DFT results

[r²SCAN] BaPt2Zn3 (P6/mmm, No. 191): calculated density = 10.24 g/cm^3, average nearest-neighbour interatomic distance = 2.730 Å, lattice constant a = 5.852 Å, c-axis length = 3.955 Å, ⟨d_NN⟩ (Ba site, 18-fold coordination) = 3.481 Å